First-principles data

diffusion of Pt along the fcc Rh Σ5 (210)[001] symmetric tilt GB
functional: PBEsol
remark: the same calculation in r2SCAN missed its lab check
vacancy-mediated migration barrier of substitutional Pt on Rh sites along [001], as an Pt–vacancy pair: 1.31 eV
vacancy-mediated migration barrier of substitutional Pt on Rh sites along [1-20], as an Pt–vacancy pair: 1.55 eV
migration energy of the Pt interstitial or interstitialcy along [001]: 1.38 eV
migration energy of the Pt interstitial or interstitialcy along [1-20]: 1.69 eV